GaB₅N₃P₃ in Amm2, at a pressure of 1.5 GPa by PBE+D3(BJ) → mean density of states in a window of roughly ±0.4 eV centred on EF 0.028 states/eV per atom
B₄SbP₃ in P4̄3m, under biaxial strain of +1% in the (110) plane by PBE+D3(BJ) → effective mass of electrons 0.30 m0
MgAl2HfO6 in R32 by GGA-PBE → average volume per atom 9.7 Å³/atom
Ge7Sn in R3 by r²SCAN (remark: doubtful: it includes the strain energy of another functional's geometry) → enthalpy of formation 0.18 eV per atom
hcp hafnium in P6₃/mmc, under biaxial strain of +1.5% in the (101̄0) plane by GGA-PBEsol (remark: without LO-TO splitting) → highest optical phonon frequency at Γ 90 1/cm
MnCd₃Se₄ in Pmm2 by GGA-PBE → net spin moment 0.00 Bohr magnetons per atom
AlGa₃P₄ in Pmm2, strained +1.12% in shear between [100] and [010] by PBE0@PBE → calculated Eg^dir 2.912 eV
TaMoN2 in P-6 by MACE-MPA-0 (machine-learned potential) → elastic tensor component C44 85.28 GPa
SnPbSTe in R3m by MACE-MPA-0 (machine-learned potential) → average volume per atom 30.6 Å³/atom
ScGaN₂ in Cm by GGA-PBEsol → calculated band gap Eg 2.47 eV
SnPbAg₂S₄ in C2/m by PET-OMat-S (machine-learned potential) → isotropic shear modulus μ (Hill approximation) 17.11 GPa, polycrystalline Young's modulus (Hill) 46.83 GPa, polycrystalline Poisson's ratio ν (Hill average) 0.368, longitudinal acoustic velocity (polycrystalline average) 3.564 km s⁻¹, polycrystalline transverse sound velocity 1.627 km s⁻¹, θD from elastic constants 196.3 K
Ga₃P₂As in P3m1 by PBE0@PBE → calculated Eg^dir 2.808 eV
GaCoCu₂ in Fm3̄m by GGA-PBEsol → net spin moment 0.16 Bohr magnetons per atom
RuNi in P4/mmm by GGA-PBE → mean density of states in a window of roughly ±0.2 eV centred on EF 1.434 states/eV per atom, isotropic shear modulus μ (Hill approximation) 118.3 GPa, polycrystalline Young's modulus (Hill) 307.7 GPa, elastic tensor component C11 407.0 GPa, elastic tensor component C12 183.7 GPa, elastic tensor component C13 204.3 GPa
Ni₂PtRuSi₄ in Pm by BLYP (remark: doubtful: it relaxed to a cell whose proportions differ from the given one's by over 8%) → enthalpy of formation -0.37 eV per atom
Ta₄ZrC₅ in R3̄m, at a pressure of 5 GPa by GGA-PBEsol → mean density of states in a window of roughly ±0.2 eV centred on EF 0.274 states/eV per atom